First-principles data

Cs3SrAg2(SCN)7 in I-42m was studied in r²SCAN shifted to the HSE06 gap, where its refractive index at long wavelengths equals 1.84, its electronic permittivity equals 3.38, its refractive index at 589 nm equals 1.89, its birefringence at long wavelengths equals 0.132, its birefringence at 589 nm equals 0.149 and its Abbe number equals 24.

Rh$_{2}$CsF$_{7}$ in C2/c was studied in r²SCAN shifted to the HSE06 gap, where its refractive index at long wavelengths equals 1.77, its electronic permittivity equals 3.14, its refractive index at 589 nm equals 1.82, its birefringence at long wavelengths equals 0.024, its birefringence at 589 nm equals 0.024 and its Abbe number equals 19.

Rb2ZnTe2 in Ibam was studied in r²SCAN+rVV10 shifted to the HSE06 gap, where its refractive index at long wavelengths equals 2.19, its electronic permittivity equals 4.78, its refractive index at 589 nm equals 2.34, its birefringence at long wavelengths equals 0.114, its birefringence at 589 nm equals 0.137 and its Abbe number equals 9.8.

Within r²SCAN+rVV10 shifted to the HSE06 gap, BiMg$_{2}$CaAs in P3m1 is found to have a refractive index at long wavelengths of 3.09, an electronic permittivity of 9.54, a refractive index at 589 nm of 3.72, a birefringence at long wavelengths of 0.091, a birefringence at 589 nm of 0.030 and an onset of direct absorption at 1 per μm of 1.52 eV.